Simulation summary

rutile GeO2 in P42/mnm, Au on Ge's site, charge 0, spin 1/2, about C2h symmetry by HSE06 hybrid DFT -> total net spin on gold atoms 0.44 electrons, total net spin on germanium atoms 0.01 electrons, total net spin on oxygen atoms 0.55 electrons
the reaction Ir(CH2CHCH2)3* → Ir(CH2CHCH2)2(CH2CHCH)* + H* on Ir(111) precovered with 1.9 CH2CHCH2 per nm², 1.61 nm² cell by r2SCAN+rVV10//rev-vdW-DF2 (remark: the same calculation in rev-vdW-DF2 missed its lab check on clean surfaces' barriers; the clean surface was searched harder than the layer; it binds differently on the clean surface) -> change in transition-state energy from the clean surface, with both energies relative to the gas 0.93 eV
HfO₂ in Pca2₁, V_O–Sr_Hf center, charge +1, spin 1/2, on the O site with 3 Hf at a mean 2.10 Å, about C1 symmetry, nucleus: O with 3 Hf at 2.12 to 2.16 Å and 1 Sr at 2.72 Å, 2.66 Å from the atom with the most spin by HSE06 hybrid DFT (remark: this charge is never the stable one; the electron may be partly the host's own) -> principal component of A(¹⁷O) with the smallest absolute value -2.10 MHz, oxygen-17 hyperfine interaction tensor eigenvalue with the middle absolute value -2.29 MHz, largest-magnitude principal value of the ¹⁷O hyperfine tensor -13.0 MHz, A_iso^core(¹⁷O) 2.85 MHz
H_i near the a-Al₂O₃/a-SiO₂ interface, d = 4.7 Å from interface 1 into a-SiO₂, bonding: 1 O (q = +1), 1 Si (q = -1), EF = VBM of a-Al₂O₃, reference: molecular H₂ by r2SCAN meta-GGA (remark: one site in one model; the H stays a proton, with its electrons on the stack's own atoms; not converged with the cell's size; not checked against measurements) -> defect formation energy in charge state 0 1.69 eV